Computed values

According to LAK + Landauer transport, N at the asymmetric 52.2° grain boundary (3 -4 0)/(2 -11 10) (Σ75) in CsCl-type NiAl (lowest arrangement found, 3.25 solute atoms per nm²) (remark: the same calculation in r2SCAN missed its lab check on pure metals' clean boundaries; may depend on the cell's size; may not be converged) has a specific resistance of 1.07 fΩ m², a 1 − T̄ for electrons incident from the (3 -4 0) grain (T̄ = mean transmission probability) of 52.3 %, a 1 − T̄ for electrons incident from the (2 -11 10) grain (T̄ = mean transmission probability) of 52.8 % and a Landauer conductance per unit area of 0.4888 ×10¹⁵ S/m².
At the B3LYP-D4/C-PCM level, the third intermediate in the aqueous cleavage of the Si-N bond of Si(NH2)2F-NHSiH3 (a cluster model of silicon nitride) by water (helped by NH3) (3 further explicit waters, etchant at 1 mol/L, associative path; at this point: adduct) shows a d(Si–N) for the bond to the leaving group of 1.745 Å, a length of the new Si-O bond of 1.629 Å and a ∠(new ligand–central atom–leaving group) of 121 °.
According to PBEsol + non-self-consistent spin-orbit coupling on rescaled r2SCAN geometries, a free-standing 0.67 nm thick (110) film of W (Im-3m) (3 layers of atoms, upper face decorated with ordered oxygen adatoms (7 nm⁻²), J ∥ [1-1-1], T = 300 K) (remark: not checked against measurements) has a width-normalized ballistic conductance of 7.63 G₀/nm, a ballistic Landauer conductance per cross-sectional area G/A of 0.883 ×10¹⁵ S/m², a Sharvin conductance per unit area relative to the bulk value of 1.02, an electrical conductivity normalized to the bulk value for the same constant relaxation time of 0.589 and a ballistic conductance normalised by that of the bare film for the same transport direction of 0.646.
According to r2SCAN+rVV10, magnesium- and titanium-codoped wurtzite AlN, with 8.33% and 8.33% of cation sites occupied, respectively ((0001)-oriented film at +3% biaxial strain, single Al40Mg4Ti4N48 special quasirandom structure) (remark: not checked against measurements) has an open-circuit LA velocity along c, vL^D of 9.45 km s⁻¹.
At the r2SCAN + T-matrix and Boltzmann transport level, a W dopant on a C site (W_C) in 4H-SiC (4H, C h-site, q = 0, off-site relaxed W, akin to an interstitial plus adjacent vacancy, directional average) (remark: this method missed its lab check) shows a threshold defect concentration (10% decrease in lattice thermal conductivity κ_lat, 300 K) of 7e+17 per cm³ and a threshold defect concentration (50% decrease in lattice thermal conductivity κ_lat, 300 K) of 1.7e+19 per cm³.
At the r2SCAN-D4//ωB97X-D3(BJ) level, the reaction WO2I(g) → WO2(g) + I(g) (remark: not checked against measurements) shows a BDE at 0 K of 3.57 eV.
According to rev-vdW-DF2, Co(CO)(NO)/Co(0001) (remark: this method missed its lab check; a ligand is bound by another atom than usual) has a ΔEf (vs. Co(s), CH4(g), H2O(g), NH3(g), H2(g)) of 3.37 eV.
According to transition-state theory on ωB97M-V//r2SCAN+rVV10, the reaction [C2H3O2]* + Hf(MeCp)2Me2 → Me* + [C2H3O2]Hf(MeCp)2Me* (Hf(MeCp)2Me2 = dimethylbis(methylcyclopentadienyl)hafnium) at a full inhibitor layer of acetic acid (bound by AcOH + OH* → C2H3O2* + H2O; 6.7 per nm²) on amorphous HfO2 surface with an OH density of 6.7 nm⁻² (supercell area 1.19 nm², p_gas = 10 Pa) (remark: not checked against measurements; from a constrained structure, not a true saddle; one patch of a glass that a learned potential made; other bonds change too; with estimated vibrations) has a log10(k_−1/s⁻¹) for the reverse step at 250 °C of 10.1.
At the DFT-LDA level, polar orthorhombic (Pca21) Hf0.5Zr0.5O2 with Sc on 12.5% of the cation sites and compensating vacancies on 3.12% of the O sites (fully relaxed, single Hf14Zr14Sc4O62 SQS) (remark: not checked against measurements) shows a unit-cell parameter a of 5.142 Å, a cell length b of 5.006 Å and a c-axis lattice parameter of 5.033 Å.
At the HSE06 on r2SCAN geometries level, a Zn atom (bonded to 3 O at 1.87 to 1.91 Å) in amorphous InGaZnO4 (quenched structure 4, no defects) (remark: such values missed their lab check; a learned potential made the glass) shows a ⁶⁷Zn quadrupolar coupling constant C_Q of 54.0 MHz.
At the PBEsol on rescaled r2SCAN geometries (VASP) level, Al on Ga's site at the antiphase boundary on (110) in GaAs (F-43m) (after sliding sideways from the ideal structure, charge 0) (remark: not checked against measurements) shows a segregation energy at the site closest to the fault plane (negative = bound) of 0.235 eV and a ΔE_seg (most favorable site near the fault, negative = segregation favored) of 0.003 eV.
According to CCSD(T)//PBE0-D3(BJ), the gas-phase reaction SbI3 + HF → SbFI2 + HI (remark: not checked against measurements; the barrier from the reactants' complex may be much higher) has a Δ‡H (one step, 298 K, from separated reactants) of 80.6 kJ/mol.
At the hybrid DFT (HSE06) level, polar orthorhombic (Pca21) Hf0.5Zr0.5O2 with Sm on 18.8% of the cation sites and compensating vacancies on 4.69% of the O sites (fully relaxed, single Hf13Zr13Sm6O61 SQS) (remark: not checked against measurements; the polar phase is strongly distorted; a more distorted form of the stress-free polar phase is lower; 4f levels left out) shows a calculated band gap (counting any defect levels) of 5.36 eV.
At the hybrid DFT (HSE06) level, Zn at an interstitial site (Zn_i) in Si-I (lowest-energy configuration for each charge state) shows a triply degenerate eigenvalue of the elastic dipole tensor (q = +1, EF = Ev, > 0 for dilatation of the crystal) of 6.7 eV.
According to harmonic transition-state theory on rev-vdW-DF2, the reaction Al(N(CH3)2)(CH3)2* → Al(CH3)2* + N(CH3)2* on Mo(110) (remark: this method missed its lab check on barriers) has a log10(kf/s⁻¹) at 200 °C of 8.1, a log10(kf/s⁻¹) at 300 °C of 8.9, a log10(kf/s⁻¹) at 400 °C of 9.4, a log₁₀(k_−1/s⁻¹), reverse step, per site with θ = 1 for each reacting adsorbate, T = 300 °C of 7.4 and a log10 of the reactive sticking coefficient at 300 °C of 0.0.
At the harmonic transition-state theory on RPBE//rev-vdW-DF2 level, the reaction AlFI3* → AlI3* + F* on Al/Rh-terminated RhAl(110) (remark: an adsorbate has partly split; only an estimate, as no saddle converged; further bonds break past the saddle) shows a log10(kf/s⁻¹) at 200 °C of -0.9, a log10(kf/s⁻¹) at 300 °C of 1.5 and a log10(kf/s⁻¹) at 400 °C of 3.2.
At the DFT (r2SCAN) level, an O atom (bonded to 1 In and 4 Zn; 3.02 Å from the defect) at an O vacancy (charge 0; the missing O was bonded to 2 In and 2 Zn; nearest metals Zn at 1.5 Å, In at 1.9 Å, In at 2.4 Å, Zn at 2.6 Å and Zn at 3.0 Å) in amorphous In-Zn mixed oxide with a molar In-to-Zn ratio of 1:3 (remark: not checked against measurements; a learned potential made the glass; it may ionize in a larger cell; includes a lasting rearrangement of the glass; with the core hole its sign may differ) shows an initial-state ΔBE(O 1s) vs. the O mean in the defect-free film of -0.07 eV and an initial-state chemical shift of the O 1s XPS binding energy from the same atom's defect-free value of 0.06 eV.
According to LC-ωPBE-D3(BJ)/SMD//B3LYP-D4, the aqueous cleavage of the Si-O bond of Si(OSiH3)2(CH3)-OSiH3 (a cluster model of a low-k organosilicate) by water (helped by NH4⁺) (extra explicit waters: 3, etchant: 1 M, mechanism: associative) (remark: this method missed its lab check) has an effective activation Gibbs energy at 25 °C (maximum rise above the lowest preceding minimum, reactants included) of 115.8 kJ/mol and a log10(k_Eyring/s⁻¹) per bond at 25 °C with 1 mol/L etchant of -7.5.
According to ωB97X-D3(BJ), gaseous CF3Cl⁺ (doublet, cation of: chlorotrifluoromethane) has a central atom–ligand distance d(C–F) of 1.250 Å, a R_C–Cl of 2.466 Å, a smallest Cl–C–F valence angle of 95 °, a maximum bond angle θ(Cl-C-F) of 97 ° and a F-C-F bond angle of 119 °.
According to ωB97X-D3(BJ), gaseous GeH3(OMe)⁻ (doublet, anion of: methoxygermane) (remark: the ion is at best metastable) has a Ge partial atomic charge (Hirshfeld) of -0.07 e, a least positive Hirshfeld partial charge on a single terminal hydrogen at the germanium center of -0.19 e, a max q_Hirshfeld(terminal H on central Ge) of -0.13 e, a Hirshfeld charge on the methoxy ligand of -0.47 e, a Hirshfeld spin population on the Ge atom of 0.59 and a minimum Hirshfeld spin population on a terminal H atom bonded to the central Ge of 0.01.
According to PBEsol on r2SCAN+rVV10 geometries, a vacuum-separated Hf0.5Zr0.5O2 (100) slab containing 5 cation planes and constructed from the tetragonal structure (space group P42/nmc) (indexing cell: 3.6 × 3.6 × 5.2 Å, cation order: alternating Hf/Zr planes, adsorbates: none) (remark: not checked against measurements) has a specific surface energy (mean of both faces) of 1.55 J m⁻², an excess energy over the monoclinic bulk crystal (space group P21/c) of 823.3 meV per cation, an energy of the parent bulk crystal relative to the bulk monoclinic (P21/c) phase of 106.7 meV per cation and an absolute electrostatic potential energy difference between the vacuum regions on either side of the slab of 0.00 eV.
At the scalar-relativistic MP2 level, an isolated system of one neutral silicon atom and one neutral rhodium atom (zero of energy at infinitely separated atoms, lowest electronic state obtained) (remark: not checked against measurements) shows an interatomic potential at 1.1 Å of 56.45 eV, an interatomic potential at 1.2 Å of 32.53 eV, an interatomic potential at 1.3 Å of 17.74 eV, an interatomic potential at 1.4 Å of 8.444 eV, an interatomic potential at 1.5 Å of 2.558 eV and an interatomic potential at 1.6 Å of -1.103 eV.
According to r2SCAN+rVV10, an O atom (bonded to C, and to Ta of the surface; O-C 1.20 Å, O-surface Ta 2.27 Å; one of 2 alike) of intact adsorbed Mo(CO)6 on bare cubic TaN(100), distorted (coverage 0.65 per nm²) (remark: the thin slab distorts; the surface is metastable, as it has a lower form) has a perpendicular height above the outermost heavy atom of the adsorbate-free substrate of 1.6 Å.
At the r2SCAN+rVV10 level, a 2-atom Mo cluster on bare MgO(100) (lowest form found, unreacted with the surface) (remark: this method missed its lab check) shows a binding energy per atom relative to isolated adatoms (positive = bound) of 1.44 eV, an E_(N−1) + E1 − EN (adsorbed clusters and isolated adatom) of 2.87 eV, an E_f/atom, referenced to the bulk metal of 3.91 eV and an Eb = (E_slab + n E_atom − E_cluster/slab)/n of 2.07 eV.